Computed values

* rhombohedral RbLi6IrO6 (No. 166): r²SCAN net magnetic moment μ 0.0 μB/atom